First-principles data

formula & system & method & remark & result \\
\hline
organosilicate glass (SiCOH) with CH2 as a quarter of its bridges (modelled as Si32C16O48H32) & one Ar atom, at one cell's bottleneck, in a ring of 11 Si, 3 C and 8 O atoms, centred 0.89 Å from the nearest atom of the undisturbed glass, closest contact Ar to H 2.37 Å & r²SCAN+rVV10 & the glass is a bond-switching model & diffusion jump length λ 7.9 Å; maximum net displacement of a glass atom in the jump over the barrier 0.1 Å; migration energy E$_m$ for that individual jump from its shallower side, computed with coarser settings 1.36 eV; E$_{TS}$ − E(deeper site) for that single hop at coarser settings 1.38 eV \\
gas-phase reaction InH2I → InH + HI & - & transition-state theory on ωB97M-V//PBE0-D3(BJ) & not checked against measurements & log10 of the first-order rate coefficient at the high-pressure limit, in s⁻¹, at 200 °C -7.0; log10 of the first-order rate coefficient at the high-pressure limit, in s⁻¹, at 300 °C -3.4; log10 of the first-order rate coefficient at the high-pressure limit, in s⁻¹, at 400 °C -0.8 \\
Si-I & Ga$_\text{Si}$–In$_\text{Si}$ center, charge -1, spin 1/2, about C3v symmetry, nucleus: Si with 3 Si at 2.34 to 2.35 Å and 1 Ga at 2.37 Å, 2.37 Å from the atom with the most spin, mean of 3 alike & r²SCAN on HSE06 geometries & rough, as it's sensitive to the k-mesh; the isotropic part lacks core polarization & isotropic hyperfine interaction with the ²⁹Si nucleus -5.10 MHz; anisotropic ²⁹Si hyperfine constant b (A∥ = a + 2b) -2.29 MHz \\
clean 2×2-reconstructed AlN(0001) with aluminum adatoms & neutral Ga atom on Al's site, slab area 1.00 nm² per cell & HSE06-D3(BJ)//r²SCAN+rVV10 & its k-points omit Γ, so the gap may be too wide & theoretical gap of the thin slab with its surface states (with Ga in the top atomic layer (a threefold site)) 1.57 eV; highest occupied level of the slab (with Ga in the top atomic layer (a threefold site), relative to vacuum) -4.64 eV; lowest unoccupied level of the slab (with Ga in the top atomic layer (a threefold site), relative to vacuum) -3.07 eV; theoretical gap of the thin slab with its surface states (with Ga in the third atomic layer) 1.85 eV; highest occupied level of the slab (with Ga in the third atomic layer, relative to vacuum) -4.65 eV; lowest unoccupied level of the slab (with Ga in the third atomic layer, relative to vacuum) -2.80 eV \\
Ge–Si bond oxidation by peracetic acid in water (Ge(SiH$_3$)F$_2$–SiH$_3$ cluster model of SiGe) & with 3 extra water molecules treated explicitly, 1 mol L⁻¹ etchant, oxidation via a multistep mechanism & r²SCAN-D4/SMD//B3LYP-D4 & this method missed its lab check; no saddle was found, so a constrained structure stands in for it & ΔG(isolated reactants → transition state 2) for cleavage of the Ge–Si bond at 25 °C 61.3 kJ mol⁻¹ \\
anatase-type TiO$_2$ with Zr occupying 1 of the Ti sites in 16 formula units & relaxed to zero stress, P$\bar{4}$m2 symmetry & r²SCAN+rVV10 & not checked against measurements & shortest cell length 3.789 Å; middle value of the three lattice constants 3.789 Å; longest lattice parameter 9.614 Å; volume per formula unit 34.50 Å³; largest displacement magnitude u$_{max}$ from ideal positions 0.12 Å \\
the reaction Ta(NH2)Cp(CO)* → Ta(NH2)(Cp)* + CO* on N-terminated ε-TaN(10-11) & - & RPBE//rev-vdW-DF2 & this method puts whole depositions too far uphill & reaction energy at infinite separation of the adsorbed species 1.04 eV \\
the gas-phase reaction Li(EtCp) → Li + EtCp & - & a collision-limit estimate on r²SCAN-D4//PBE0-D3(BJ) & not checked against measurements & upper limit of log10 k∞ (k∞ in s⁻¹) at 200 °C -18.5; upper limit of log10 k∞ (k∞ in s⁻¹) at 300 °C -12.3; upper limit of log10 k∞ (k∞ in s⁻¹) at 400 °C -7.9 \\